Calculated properties

rev-vdW-DF2 gives an antiparallel bilayer of MoSe2 in AbA CbC stacking (sites lettered from the bottom, anions in capitals) (remark: not checked against measurements) an interlayer shear mode of rigid layers of 12.8 cm-1 and an interlayer breathing mode of rigid layers of 27.1 cm-1.
rev-vdW-DF2 gives a bilayer of α-In2Se3-type Ga2Se3 (fourfold side down) on α-In2Se3-type Ga2Se3 (fourfold side up) in AcBbA CbBaC stacking (stacking listed bottom to top, anions in uppercase) (remark: not checked against measurements) an interlayer shear mode of rigid layers of 13.2 cm-1 and an interlayer breathing mode of rigid layers of 21.9 cm-1.
optB86b-vdW predicts that an antiparallel bilayer of H-MoTe2 in AbA BaB stacking (stacking listed bottom to top, anions in uppercase) (remark: not checked against measurements) has an interlayer shear mode of rigid layers of 18.0 cm-1 and an interlayer breathing mode of rigid layers of 26.3 cm-1.
optB86b-vdW predicts that an antiparallel bilayer of WSi2N4 in AbBcBbA CbBaBbC stacking (sites lettered from the bottom, anions in capitals) (remark: not checked against measurements) has an interlayer shear mode of rigid layers of 7.9 cm-1 and an interlayer breathing mode of rigid layers of 25.8 cm-1.